DFT results

Compound; Space group; Method; Calculated least direct gap [eV]; Calculated band gap with spin-orbit coupling [eV]
monoclinic ScGaS3; C2/c; HSE06; 2.31; 2.13
monoclinic ordered Ga0.5Al0.5GeTe0.25Se0.75; P2/m; HSE06; 1.30; 1.21